With HSE06 hybrid DFT, we obtain for Ag5Al in Cmmm a computed band gap of 0.0 eV.

Calculations on P2Ta in P-1, triclinic with M06-SX yield a computed band gap of 0.0 eV.

With HSE06 hybrid DFT, we obtain for As9CsMg12Rb2 in Cmmm, orthorhombic a computed band gap of 1.8 eV.

Calculations on the (11-20) Mg4Se5Zn surface in R3m, rhombohedral (film thickness 6.2 Å) with HSE06 hybrid DFT yield a computed band gap of 3.5 eV.

Calculations on the (110) CoGaRuZr surface in F-43m, cubic (film thickness 4.3 Å) with HSE06 hybrid DFT yield a computed band gap of 0.0 eV.

Calculations on Fe2PtRe in C2/m, monoclinic with PBEsol+DMFT (remark: not the ground state) yield a computed band gap of 0.0 eV.

Calculations on a thin film exposing the (100) face of Fr2I4Sn (~9 Å thick, indexed on the ordered crystal's axes, outermost I replaced by Br) with r2SCAN meta-GGA yield a computed band gap of 1.6 eV.

Calculations on the (11-20) AlGaN2Ti4 surface in P-6m2, hexagonal (film thickness 7.4 Å) with HSE06 hybrid DFT yield a computed band gap of 0.0 eV.

Calculations on a thin film exposing the (10-10) face of Al3Ca3IrSi2 (~12 Å thick, indexed on the ordered crystal's axes, outermost Ca replaced by Sr) with HSE06 hybrid DFT yield a computed band gap of 0.0 eV.

With PBEsol+D3(BJ), we obtain for the (100) surface of B3N2P in I-4m2 (4.2 Å film) a computed band gap of 0.0 eV.

With HSE12s, we obtain for the (11-20) FLaS surface in P-6m2, hexagonal (film thickness 8.2 Å) a computed band gap of 2.9 eV. Experimentally, bulk FLaS (tetragonal, PbFCl type, P4/nmm) has an optical gap of 3.0 eV (diffuse reflectance).

With HSE06 hybrid DFT, we obtain for the (100) IrLaMgSi2 surface in I-4m2, tetragonal (film thickness 6.2 Å) a computed band gap of 0.0 eV.

Calculations on the (11-20) surface of Ni3AuInBi in P3m1 (8.8 Å film) with HSE06 hybrid DFT yield a computed band gap of 0.0 eV.

With HSE03, we obtain for the (10-10) surface of NbCrP in P-62m (5.5 Å film) a computed band gap of 0.0 eV.

With r2SCAN+D3(BJ), we obtain for a two-dimensional crystal of IrSe4Sn in C2/m, monoclinic (1-layer-thick film) a computed band gap of 0.0 eV.

Calculations on Nb2TaW8 in C2/m, monoclinic with HSE06 hybrid DFT yield a computed band gap of 0.0 eV.

With r2SCAN-L, we obtain for L12 CrPt3 in Pm-3m a computed band gap of 0.0 eV.

Calculations on MgRu2Sc3 in P4/mmm, tetragonal with HSE06 hybrid DFT yield a computed band gap of 0.0 eV.

With r2SCAN meta-GGA, we obtain for BaGeNi in Pnma, orthorhombic a computed band gap of 0.0 eV.

Calculations on Cu3Pd in I4/mmm, tetragonal with HSE06 hybrid DFT yield a computed band gap of 0.0 eV. Measurements on Cu3Pd (Fm-3m) find a band gap of 0 eV (a metal, no gap).

With HSE06 hybrid DFT, we obtain for the (110) Heusler HfNi2Sn surface (film thickness 4.4 Å) a computed band gap of 0.0 eV. Measurements on bulk HfNi2Sn (Heusler, Fm-3m) find a band gap of 0 eV (a metal, no gap).

Calculations on the (001) surface of PtCuAl4 in C2/m (21.1 Å film) with HSE06 hybrid DFT yield a computed band gap of 0.0 eV.

With vdW-DF-cx, we obtain for LuTeH in P-6m2 a computed band gap of 1.4 eV.

Calculations on F6MoV in P4/mmm, tetragonal with DFT (PBEsol) yield a computed band gap of 0.0 eV.

Calculations on Ge3S4Se4Sn in P222, orthorhombic with r2SCAN50 yield a computed band gap of 4.7 eV.

Calculations on the (010) Co4NiRu surface in Amm2, orthorhombic (film thickness 7.5 Å) with DFT-LDA yield a computed band gap of 0.0 eV.

Calculations on the (010) AlAuCaSr surface in Amm2, orthorhombic (film thickness 6.5 Å) with HSE06 hybrid DFT yield a computed band gap of 0.0 eV.

With HSE06 hybrid DFT, we obtain for the (11-20) Al2CuNi2 surface in P3m1, trigonal (film thickness 4.0 Å) a computed band gap of 0.0 eV.

Calculations on the (001) NaCl-type CeSb surface (film thickness 15.7 Å) with r2SCAN meta-GGA yield a computed band gap of 0.0 eV. Measurements on bulk CeSb (Fm-3m) find a band gap of 0 eV (a metal, no gap).

Calculations on the (100) Bi2S2Se surface in Immm, orthorhombic (film thickness 12.2 Å) with HISS (remark: doubtful: the cells may differ in a second way, such as a distortion that only some of them made, so their differences needn't come from the stated change) yield a computed band gap of 2.1 eV.

Calculations on the (100) Ba8Ca surface in I4/mmm, tetragonal (film thickness 19.1 Å) with HSE06 hybrid DFT yield a computed band gap of 0.0 eV.

With MVS, we obtain for the (110) AgCd2Ce surface in Fm-3m, cubic (film thickness 5.0 Å) a computed band gap of 0.0 eV.